Simulation summary

formula, space group, system, functional, remark, result
the aqueous equilibrium [Hg(OH)2(H2O)] ⇌ [Hg(OH)3]⁻ + H⁺, -, -, PBE0-D3(BJ)/SMD//B3LYP-D4 with 12 explicit outer waters, the same calculation in ωB97M-V/SMD missed its lab check; the method's mean absolute error on like measurements is 2.2 log units, pKa at 25 °C 13.0
Rh(CH3C(O)CHC(CH2)O)(CO)2(ads) on Rh(211), -, -, optB88-vdW//rev-vdW-DF2, the same calculation in rev-vdW-DF2 missed its lab check, "formation energy (against Rh(s), CH4(g), H2O(g) and H2(g)) 5.62 eV"
reaction CuO(Cp)* → Cu(Cp)* + O* on Cu(111), -, -, RPBE//rev-vdW-DF2, the saddle has no imaginary mode on a rigid slab, activation barrier from the adsorbed reactant 0.20 eV
amorphous InGaZnO4 with a low mass density of 5.24 g cm⁻³, -, "In atom (neighbours O at 2.07, 2.09, 2.13, 2.13 and 2.21 Å; nearest metal Ga at 3.03 Å; 2.12 Å from the defect) at an O vacancy (charge +1; the missing O was bonded to 2 In and 2 Zn; nearest metals In at 1.8 Å, In at 2.1 Å, Zn at 2.2 Å, Zn at 2.3 Å and Ga at 3.4 Å)", r2SCAN, a learned potential made the glass; this form is never the stable one in HSE06, net s spin on the atom (in its PAW sphere) 0.006 electrons; net p spin on the atom (in its PAW sphere) 0.014 electrons; net d spin on the atom (in its PAW sphere) 0.013 electrons
cubic Sc2O3, Ia-3, Cl at the O position, DD-RSH-CAM, this method missed its lab check, highest stable charge 1 e; lowest stable charge -1 e
gaseous Al(CH2CHCH2)I2, -, -, PBE0-D3(BJ), -, Al-C distance (centre to ligand) 1.955 Å; Al-I distance (centre to ligand) 2.476 Å; intrinsic atomic orbital charge on the central Al 0.70 e; Bader charge on the central Al 2.21 e
AlClI/RhAl(110) with mixed Al/Rh termination, -, -, optB88-vdW//rev-vdW-DF2, "the same calculation in rev-vdW-DF2 missed its lab check; a pose with a barely broken bond is lower; some starts fell apart, so it may be short-lived", "formation energy (against Al(s), HCl(g), HI(g) and H2(g)) -4.17 eV"
hydroxylated m-HfO2(-111) with terminal and bridging OH coverages of 2.3 and 2.3 nm⁻², -, "C atom (bonded to 3 H and O) of intact adsorbed Hf(MeCp)2Me(OMe), adsorbed at a surface density of 0.76 × 10¹⁴ per cm²", r2SCAN+rVV10, -, shortest bond length C-H 1.09 Å; longest bond length C-H 1.10 Å; bond length C-O 1.42 Å; height above the adsorbate-free surface's top heavy atom 1.0 Å
short-circuited NiSi2(111)/Al0.75Sc0.25N(0001)/NiSi2(111) capacitor with a wurtzite film and Si-terminated electrodes, -, "8 cation planes thick, ordered alloy with zigzag chains of the rarer cation, fluorite-type NiSi2 strained to fit the film, abrupt single-domain model, planes counted from the interface that the polarization points away from", r2SCAN+rVV10, not checked against measurements, out-of-plane polar cation-anion offset in cation plane 7 0.55 Å; out-of-plane polar cation-anion offset in cation plane 8 0.58 Å
"elementary step cyclo[CH2CH2CH2CHCH2CH2CHCH]* → 1,5-COD* + H* over Ir(111)", -, "cod: 1,5-cyclooctadiene", optB88-vdW//rev-vdW-DF2, not checked against measurements, reaction energy (each species adsorbed separately) -0.01 eV
"adsorbed SiH4 on a hydroxylated wurtzite ZnO(10-10) slab with 3.0 terminal OH, 3.0 bridging OH and 3.0 H2O per square nanometre", -, "intact molecule, surface coverage 0.75 nm^-2", RPBE-D3//r2SCAN+rVV10, not checked against measurements, adsorption energy (negative if bound) -0.32 eV
H-terminated Ge(100)-(2×1) (one H per dimer atom), -, "etch step (*Ge)2(*GeH)GeH + MeOH(g) → (*Ge)2(*GeH)Ge(OCH3) + H2(g) (MeOH replacing H), cell area 1.28 nm²", r2SCAN+rVV10, -, Ge-O distance at the transition state (a bond that the reaction forms) 2.04 Å; H-H distance at the transition state (a bond that the reaction forms) 1.08 Å; O-H distance at the transition state (a bond that the reaction breaks) 1.16 Å; Ge-H distance at the transition state (a bond that the reaction breaks) 1.97 Å; lower bound on the transition state's imaginary frequency 1214 cm-1
gas-phase ion-pair formation e⁻ + SnH2(OMe2) → SnH(OMe2)⁺ + H⁻ + e⁻, -, -, PBE0-D3(BJ)//ωB97X-D3(BJ), not checked against measurements, thermochemical threshold energy at 0 K 8.06 eV
Ti(0001)-supported Cu5 cluster, -, non-reacted adsorption configuration, r2SCAN+rVV10, "this method missed its lab check; a larger cell may hold a lower, longer shape; the slab's magnetism may be an artefact", energy of the heaped or upright form less the flat-lying form 1.11 eV
the gas-phase reaction Hf(MeCp)2Me(OMe) + NH3 → Hf(MeCp)2(NH2)(OMe) + CH4, -, -, transition-state theory on ωB97M(2)//PBE0-D3(BJ), not checked against measurements; the barrier from the reactants' complex may be much higher, log10 of the rate per molecule in s⁻¹ under 100 Pa of the co-reactant (200 °C) -9.8; log10 of the rate per molecule in s⁻¹ under 100 Pa of the co-reactant (300 °C) -7.7; log10 of the rate per molecule in s⁻¹ under 100 Pa of the co-reactant (400 °C) -6.2
fluorine transfer from adsorbed Al(N(CH3)2)F to the Al/Co-terminated CoAl(110) surface leaving adsorbed Al(N(CH3)2), -, -, RPBE//rev-vdW-DF2, -, activation barrier from the adsorbed reactant 0.77 eV
B1 MgO, -, "B interstitial defect, 1E20 defects/cc, defect charge +3, free-carrier scattering off", HSE06 (partly with r2SCAN force constants) + T-matrix and Boltzmann transport, the same calculation in r2SCAN missed its lab check on dopants that give free carriers; the defect's scattering is probably a little low, mean phonon-defect scattering rate (2 THz) 7.9 ns⁻¹; mean phonon-defect scattering rate (3 THz) 41 ns⁻¹; mean phonon-defect scattering rate (4 THz) 130 ns⁻¹; mean phonon-defect scattering rate (6 THz) 240 ns⁻¹; mean phonon-defect scattering rate (8 THz) 230 ns⁻¹; mean phonon-defect scattering rate (12 THz) 290 ns⁻¹
sublimation 1/2 Cd2(S2CNEt2)4(s) → CdC10H20N2S4(g), -, "molecular solid, space group: P21/c, formula units per primitive cell: 2", rev-vdW-DF2, this method missed its lab check on differences between like compounds; this functional's sublimation energies depend on the pseudopotentials, static sublimation energy (no vibrations) 168.8 kJ/mol; sublimation enthalpy at 298 K 165.3 kJ/mol
clean TiN(100) surface, -, "RuO4 adsorbed on a full inhibitor layer of 1,2,4-triazole (bound by triazole → C2H2N3* + ½ H2; 5.6 per nm²), less one molecule per cell,, surface cell area 1.78 nm²", r2SCAN+rVV10, not checked against measurements, molecular adsorption energy (negative if bound) -5.55 eV
gas-phase dissociative ionization e⁻ + AlH(SiMe3) → Al(SiMe3) + H⁺ + 2 e⁻, -, -, ωB97M-V//ωB97X-D3(BJ), not checked against measurements, thermochemical threshold energy at 0 K 15.67 eV
surface decomposition of C2H6* to C2H5* + H* on the Si termination of CoSi2(111), -, -, harmonic transition-state theory on rev-vdW-DF2, this method missed its lab check on barriers, "log10 of the forward rate constant in s⁻¹ (200 °C) -0.2; log10 of the forward rate constant in s⁻¹ (300 °C) 1.8; log10 of the forward rate constant in s⁻¹ (400 °C) 3.2; log10 of the backward rate constant in s⁻¹ (300 °C, per site at unit coverages) 1.7; log10 of the reaction probability per collision from the gas (300 °C) -10.4"
MoSi2 (molybdenum silicide), I4/mmm, "unsupported 3.13-nm-thick nanosheet with (001) faces, made, 24 atomic planes, both surfaces ending in Si 1.29 Å above the adjacent Mo plane as cut, current in the [010] direction at 300 K, from atomic-sphere projections", r2SCAN, -, "share of the ballistic conductance (layer 7 from the top, Si) 0.5 %; share of the ballistic conductance (layer 8 from the top, Mo) 7.0 %; share of the ballistic conductance (layer 9 from the top, Si) 0.5 %; share of the ballistic conductance (layer 10 from the top, Si) 0.6 %; share of the ballistic conductance (layer 11 from the top, Mo) 6.9 %; share of the ballistic conductance (layer 12 from the top, Si) 0.6 %"
gas-phase reaction WO3 → WO2 + O, -, -, PBE0-D3(BJ), -, W-O distance to the leaving ligand in the reactant 1.710 Å; total Wiberg-Mayer bond order to the leaving ligand 1.78; relaxed force constant of the bond that breaks 847 N/m; Bader charge on the leaving ligand in the reactant -0.90 e; electronic dissociation energy to unrelaxed fragments 595 kJ/mol
"Ga- and Nb-codoped o-ZrO2 (Pca2₁), Ga at 6.25% and Nb at 6.25% of the cation sublattice", -, "cell and ions relaxed to zero stress, single Zr28Ga2Nb2O64 SQS cell, single-domain state, 1 along the long axis, 3 along P measured from the fluorite phase", r2SCAN+rVV10, not checked against measurements, elastic constant C44 79 GPa; elastic constant C55 75 GPa; elastic constant C66 110 GPa
CHC/IrAl(110) with mixed Al/Ir termination, -, -, rev-vdW-DF2, -, net Bader charge on the adsorbate -1.10 e; work function change on adsorption (one adsorbate per 1.02 nm²) -0.33 eV; highest harmonic wavenumber of the adsorbate 3028 cm-1
clean NiAl(110) surface, -, "C atom (bonded to H and 2 C, and to Ni of the surface) of intact adsorbed hexafluoroacetylacetone (enol), adsorbed at a surface density of 1.08 × 10¹⁴ per cm²", r2SCAN ΔSCF on r2SCAN+rVV10 geometries, not checked against measurements, "core-level C 1s binding-energy shift (relative to C bonded to H and 2 C in gaseous Hhfac, after adding the adsorbate-free surface's work function) -2.41 eV; initial-state part of the C 1s shift (relative to C bonded to H and 2 C in gaseous Hhfac, after adding the adsorbate-free surface's work function) 0.72 eV; final-state (screening) part of the C 1s shift (relative to C bonded to H and 2 C in gaseous Hhfac, after adding the adsorbate-free surface's work function) -3.13 eV"
"lone cobalt atom on a free-standing one-layer 1T-ZrS2 membrane with two S vacancies, one in each face and as near each other as possible", -, "adsorbed state, relaxed", r2SCAN+rVV10, this method missed its lab check, distance from the sheet's mid-plane 1.01 Å
a-Al2O3 with an OH site density of 7.2 sites/nm², -, "reaction PH2(tBu) → C4H10P* + H* (by P-H scission, with the H going to the surface's O; PH2(tBu) = (tert-butyl)phosphine), surface cell area 1.11 nm²", r2SCAN+rVV10, one patch of a glass that a learned potential made; the slab has a lower form, length of the new H-O bond in the product 0.98 Å; length of the new P-Al bond in the product 2.37 Å
dissociative electron attachment to gas-phase HCS yielding H⁻ and CS, -, -, ωB97M-V//ωB97X-D3(BJ), not checked against measurements, thermochemical threshold energy at 0 K 1.39 eV
NiCl + HCl abstraction channel of the gas-phase H + NiCl2 reaction, -, -, transition-state theory with Eckart tunneling on PBE0-D3(BJ)//ωB97X-D3(BJ), "not checked against measurements; in ωB97M-V at 300 °C it's limited by collisions, so only an upper bound; overstated, as the saddle lies below the reactants", "log10 of the rate constant in cm³ molecule⁻¹ s⁻¹ (100 °C, high-pressure limit) -8.7; log10 of the rate constant in cm³ molecule⁻¹ s⁻¹ (200 °C, high-pressure limit) -8.6; log10 of the rate constant in cm³ molecule⁻¹ s⁻¹ (300 °C, high-pressure limit) -8.6; log10 of the rate constant in cm³ molecule⁻¹ s⁻¹ (400 °C, high-pressure limit) -8.5"
clean Si(001)-(2×1) surface, -, "band of the Si-H stretch of SiH2 bonded to C and Si (2 modes per cell) at the reacting site after the step SiH3CH3(g) → SiH2CH3* + H* (at the two atoms of one dimer (bare Si and bare Si)), 2.4 nm² surface cell", r2SCAN+rVV10, the product may have lower forms, harmonic wavenumber (intensity-weighted mean) 2175 cm-1; anharmonic wavenumber (Morse estimate) 2096 cm-1; harmonic wavenumber with D in place of H 1563 cm-1
180°-twisted MoSe2-on-WSe2 bilayer with eclipsed cations and staggered anions (AbA CbC), -, "site letters run upward, cations lowercase and anions uppercase, layers constrained to equal in-plane lattice constants", r2SCAN+rVV10, not checked against measurements, energy relative to AbA BaB stacking 21.45 meV per unit cell; interlayer spacing between the facing atomic planes 3.363 Å; electrostatic potential step (vacuum above minus below) -33.1 mV; interlayer shear mode of rigid layers 10.9 cm-1; interlayer breathing mode of rigid layers 24.7 cm-1; electron transfer from the lower layer to the upper 0.96 ×10¹² cm⁻²